Calculated properties

When a (10-10) film of Sn2ZnHf6 (about 13 Å thick (on the ordered crystal's own axes), with Pb for the outermost Sn) is calculated with vdW-DF3-opt2 (remark: doubtful: the average over energy may be far from the value at the Fermi level itself, and can even change the other way), the density of states N(E) averaged over approximately EF ± 0.2 eV is 1.067 states/eV per atom.
We ran DFT (r2SCAN) on an In atom occupying a Ga lattice site (site 1 of 4) in ordered GaP0.25Sb0.75 in R3m (1 in 16) and found that its density of states N(E) averaged over approximately EF ± 0.4 eV is 0.046 states/eV per atom.
We ran DFT (r2SCAN) on a neutral Ti vacancy (site 6 of 7) in Ti7VC2N6 in P1 (32-atom cell) and found that its density of states N(E) averaged over approximately EF ± 0.4 eV is 0.374 states/eV per atom.
When Ru2MgCaO6 in P312 is calculated with HSEsol (remark: not the ground state; doubtful), the transverse sound velocity vt of the polycrystalline aggregate is 3.301 km s⁻¹ and the θD from elastic constants is 482.5 K.